Pt₈In₂As (P4/mmm), gallium-on-indium substitution (Ga_In), sublattice concentration 1/8 / r²SCAN / mean density of states in a window of roughly ±0.4 eV centred on EF: 0.441 states/eV per atom